{"compound": "amorphous indium zinc oxide with an atomic In:Zn ratio of 1:3", "system": "In atom (neighbours O at 2.12, 2.19, 2.20, 2.20, 2.24 and 2.33 Å; nearest metal Zn at 2.96 Å; 4.71 Å from the defect) at an O vacancy holding two H (charge +1; as two H on metals; the missing O was bonded to 4 Zn; nearest metals Zn at 1.7 Å, Zn at 2.0 Å, Zn at 2.5 Å, Zn at 3.2 Å and Zn at 3.5 Å)", "method": "r2SCAN", "remark": "a learned potential made the glass; the structure isn't a minimum in HSE06; this method's Ga and In couplings were 30 to 70% too small in two measured radicals; the isotropic part lacks core polarization; this form is never the stable one in HSE06", "Fermi contact term for ¹¹⁵In [MHz]": -32.1, "smallest-magnitude eigenvalue of the In-115 hyperfine matrix [MHz]": -30.9, "¹¹⁵In A-tensor principal value (middle by absolute value) [MHz]": -32.4, "largest-magnitude principal value of the ¹¹⁵In hyperfine tensor [MHz]": -32.9}
{"compound": "underdense amorphous InGaZnO₄ of density 5.24 g/cm³", "system": "In atom (neighbours O at 2.10, 2.15, 2.20 and 2.32 Å; nearest metal Zn at 3.15 Å; 2.25 Å from the defect) with the most spin in its sphere at an O vacancy holding one H (charge 0; as H on metal; the missing O was bonded to 1 In, 1 Ga and 1 Zn; nearest metals Zn at 2.1 Å, Ga at 2.2 Å, In at 2.3 Å, Zn at 2.8 Å and In at 3.0 Å)", "method": "r2SCAN", "remark": "not checked against measurements; a learned potential made the glass; this method's Ga and In couplings were 30 to 70% too small in two measured radicals; the isotropic part lacks core polarization; this form is never the stable one in HSE06", "Fermi contact term for ¹¹⁵In [MHz]": 6652, "smallest-magnitude eigenvalue of the In-115 hyperfine matrix [MHz]": 6569, "¹¹⁵In A-tensor principal value (middle by absolute value) [MHz]": 6576, "largest-magnitude principal value of the ¹¹⁵In hyperfine tensor [MHz]": 6813}
{"compound": "amorphous phase of In-Ga-Zn-O with 5:1:6 cation stoichiometry", "system": "In atom (neighbours O at 2.02, 2.06, 2.14, 2.17 and 2.19 Å; nearest metal Ga at 3.07 Å; 2.64 Å from the defect) at an O vacancy (charge +1; the missing O was bonded to 1 In, 1 Ga and 2 Zn; nearest metals Ga at 1.7 Å, Zn at 1.8 Å, Zn at 2.0 Å, In at 2.6 Å and Zn at 3.3 Å)", "method": "r2SCAN", "remark": "not checked against measurements; a learned potential made the glass; this method's Ga and In couplings were 30 to 70% too small in two measured radicals; the isotropic part lacks core polarization; this form is never the stable one in HSE06", "Fermi contact term for ¹¹⁵In [MHz]": -48.9, "smallest-magnitude eigenvalue of the In-115 hyperfine matrix [MHz]": -43.8, "¹¹⁵In A-tensor principal value (middle by absolute value) [MHz]": -50.4, "largest-magnitude principal value of the ¹¹⁵In hyperfine tensor [MHz]": -52.6}
{"compound": "amorphous phase of In-Ga-Zn-O with 3:2:1 cation stoichiometry", "system": "In atom (neighbours O at 2.03, 2.06, 2.10, 2.21 and 2.30 Å; nearest metal Ga at 3.13 Å; 2.44 Å from the defect) at an O vacancy (charge +1; the missing O was bonded to 3 In; nearest metals In at 2.1 Å, In at 2.4 Å, In at 3.2 Å, In at 3.3 Å and Ga at 3.5 Å)", "method": "HSE06 on r²SCAN geometries", "remark": "not checked against measurements; a learned potential made the glass; it may ionize in a larger cell; this method's Ga and In couplings were 30 to 70% too small in two measured radicals; the isotropic part lacks core polarization; this form is never the stable one in HSE06", "Fermi contact term for ¹¹⁵In [MHz]": 637, "smallest-magnitude eigenvalue of the In-115 hyperfine matrix [MHz]": 624, "¹¹⁵In A-tensor principal value (middle by absolute value) [MHz]": 625, "largest-magnitude principal value of the ¹¹⁵In hyperfine tensor [MHz]": 662}
{"compound": "amorphous In-Ga-Zn oxide (In:Ga:Zn = 3:1:1)", "system": "In atom (neighbours O at 2.06, 2.07, 2.13, 2.14 and 2.24 Å; nearest metal In at 3.18 Å; 4.23 Å from the defect) at an O vacancy (charge +1; the missing O was bonded to 2 In and 1 Zn; nearest metals In at 1.5 Å, In at 2.5 Å, Zn at 2.7 Å, Ga at 3.2 Å and In at 3.5 Å)", "method": "r2SCAN", "remark": "not checked against measurements; a learned potential made the glass; this method's Ga and In couplings were 30 to 70% too small in two measured radicals; the isotropic part lacks core polarization; this form is never the stable one in HSE06", "Fermi contact term for ¹¹⁵In [MHz]": 36.2, "smallest-magnitude eigenvalue of the In-115 hyperfine matrix [MHz]": 35.7, "¹¹⁵In A-tensor principal value (middle by absolute value) [MHz]": 35.9, "largest-magnitude principal value of the ¹¹⁵In hyperfine tensor [MHz]": 36.9}
{"compound": "amorphous phase of In-Ga-Zn-O with 1:2:1 cation stoichiometry", "system": "In atom (neighbours O at 2.10, 2.12, 2.16, 2.19, 2.20 and 2.23 Å; nearest metal Ga at 2.92 Å; 4.33 Å from the defect) at an O vacancy (charge +1; the missing O was bonded to 1 In and 2 Ga; nearest metals In at 1.7 Å, Ga at 2.0 Å, Ga at 2.0 Å, Ga at 3.6 Å and Ga at 3.8 Å)", "method": "LAK on r²SCAN geometries", "remark": "not checked against measurements; a learned potential made the glass; the isotropic part lacks core polarization; this form is never the stable one in HSE06", "Fermi contact term for ¹¹⁵In [MHz]": 44.6, "smallest-magnitude eigenvalue of the In-115 hyperfine matrix [MHz]": 44.1, "¹¹⁵In A-tensor principal value (middle by absolute value) [MHz]": 44.4, "largest-magnitude principal value of the ¹¹⁵In hyperfine tensor [MHz]": 45.2}
{"compound": "amorphous In-Ga-Zn oxide (In:Ga:Zn = 4:2:3)", "system": "In atom (neighbours O at 2.14, 2.15, 2.16, 2.17, 2.21 and 2.27 Å; nearest metal Zn at 3.20 Å; 4.55 Å from the defect) at an O vacancy (charge +1; the missing O was bonded to 2 In and 2 Zn; nearest metals In at 1.9 Å, Zn at 2.2 Å, In at 2.3 Å, Zn at 2.6 Å and In at 3.4 Å)", "method": "LAK on r²SCAN geometries", "remark": "not checked against measurements; a learned potential made the glass; the isotropic part lacks core polarization; this form is never the stable one in HSE06", "Fermi contact term for ¹¹⁵In [MHz]": 33.8, "smallest-magnitude eigenvalue of the In-115 hyperfine matrix [MHz]": 31.5, "¹¹⁵In A-tensor principal value (middle by absolute value) [MHz]": 31.8, "largest-magnitude principal value of the ¹¹⁵In hyperfine tensor [MHz]": 37.9}
{"compound": "amorphous indium zinc oxide with an atomic In:Zn ratio of 1:2", "system": "In atom (neighbours O at 2.13, 2.14, 2.15, 2.15, 2.27 and 2.36 Å; nearest metal Zn at 3.08 Å; 6.1 Å from the defect) at an O vacancy holding one H (charge 0; as H on metal; the missing O was bonded to 4 Zn; nearest metals Zn at 1.7 Å, Zn at 1.8 Å, Zn at 2.3 Å, Zn at 3.2 Å and Zn at 3.4 Å)", "method": "r2SCAN", "remark": "not checked against measurements; a learned potential made the glass; this method's Ga and In couplings were 30 to 70% too small in two measured radicals; the isotropic part lacks core polarization; this form is never the stable one in HSE06", "Fermi contact term for ¹¹⁵In [MHz]": 33.3, "smallest-magnitude eigenvalue of the In-115 hyperfine matrix [MHz]": 32.7, "¹¹⁵In A-tensor principal value (middle by absolute value) [MHz]": 33.0, "largest-magnitude principal value of the ¹¹⁵In hyperfine tensor [MHz]": 34.4}
{"compound": "amorphous indium zinc oxide with an atomic In:Zn ratio of 1:1", "system": "In atom (neighbours O at 2.03, 2.12, 2.14, 2.21 and 2.24 Å; nearest metal Zn at 3.04 Å; 4.92 Å from the defect) at an O vacancy holding one H (charge 0; as H on metal; the missing O was bonded to 2 In and 2 Zn; nearest metals In at 2.0 Å, Zn at 2.1 Å, In at 2.2 Å, Zn at 2.3 Å and Zn at 3.0 Å)", "method": "LAK on r²SCAN geometries", "remark": "not checked against measurements; a learned potential made the glass; it may ionize in a larger cell; the isotropic part lacks core polarization; this form is never the stable one in HSE06", "Fermi contact term for ¹¹⁵In [MHz]": 31.0, "smallest-magnitude eigenvalue of the In-115 hyperfine matrix [MHz]": 20.0, "¹¹⁵In A-tensor principal value (middle by absolute value) [MHz]": 22.0, "largest-magnitude principal value of the ¹¹⁵In hyperfine tensor [MHz]": 51.0}
{"compound": "amorphous In-Ga-Zn oxide (In:Ga:Zn = 1:1:2)", "system": "In atom (neighbours O at 2.11, 2.12, 2.17, 2.24 and 2.31 Å; nearest metal In at 3.27 Å; 2.46 Å from the defect) at an O vacancy (charge +1; the missing O was bonded to 2 In and 2 Zn; nearest metals Zn at 1.9 Å, In at 2.0 Å, In at 2.5 Å, Zn at 3.0 Å and Ga at 3.4 Å)", "method": "r2SCAN", "remark": "not checked against measurements; a learned potential made the glass; this method's Ga and In couplings were 30 to 70% too small in two measured radicals; the isotropic part lacks core polarization; this form is never the stable one in HSE06", "Fermi contact term for ¹¹⁵In [MHz]": 136, "smallest-magnitude eigenvalue of the In-115 hyperfine matrix [MHz]": 128, "¹¹⁵In A-tensor principal value (middle by absolute value) [MHz]": 129, "largest-magnitude principal value of the ¹¹⁵In hyperfine tensor [MHz]": 151}
{"compound": "amorphous In-Ga-Zn oxide (In:Ga:Zn = 2:1:1)", "system": "In atom (neighbours O at 2.10, 2.24, 2.26, 2.27, 2.31 and 2.35 Å; nearest metal Ga at 3.10 Å; 4.53 Å from the defect) at an O vacancy (charge +1; the missing O was bonded to 2 In and 1 Ga; nearest metals In at 2.0 Å, In at 2.1 Å, Ga at 2.8 Å, Zn at 3.7 Å and Ga at 3.8 Å)", "method": "r2SCAN", "remark": "not checked against measurements; a learned potential made the glass; this method's Ga and In couplings were 30 to 70% too small in two measured radicals; the isotropic part lacks core polarization; this form is never the stable one in HSE06", "Fermi contact term for ¹¹⁵In [MHz]": 34.9, "smallest-magnitude eigenvalue of the In-115 hyperfine matrix [MHz]": 34.4, "¹¹⁵In A-tensor principal value (middle by absolute value) [MHz]": 34.7, "largest-magnitude principal value of the ¹¹⁵In hyperfine tensor [MHz]": 35.5}
{"compound": "amorphous phase of In-Ga-Zn-O with 1:3:2 cation stoichiometry", "system": "In atom (neighbours O at 2.13, 2.16, 2.17 and 2.17 Å; nearest metal Ga at 3.03 Å; 2.0 Å from the defect) with the most spin in its sphere at an O vacancy (charge +1; the missing O was bonded to 2 In and 2 Zn; nearest metals In at 2.0 Å, Zn at 2.1 Å, Zn at 2.3 Å, In at 2.8 Å and Zn at 3.2 Å)", "method": "HSE06 on r²SCAN geometries", "remark": "not checked against measurements; a learned potential made the glass; this method's Ga and In couplings were 30 to 70% too small in two measured radicals; the isotropic part lacks core polarization; this form is never the stable one in HSE06", "Fermi contact term for ¹¹⁵In [MHz]": 3759, "smallest-magnitude eigenvalue of the In-115 hyperfine matrix [MHz]": 3680, "¹¹⁵In A-tensor principal value (middle by absolute value) [MHz]": 3685, "largest-magnitude principal value of the ¹¹⁵In hyperfine tensor [MHz]": 3914}